Compound  Symmetry  System  Theory  Remark  Activation energy of Li's diffusion with 2% of its sites empty, in dynamics under a universal potential [eV]
LiAlO2  I-42d, No. 122  element: Li, temperature: 1200, vacancies: 2  PET-MAD, by classical dynamics  the mean slope of a curved Arrhenius plot  0.81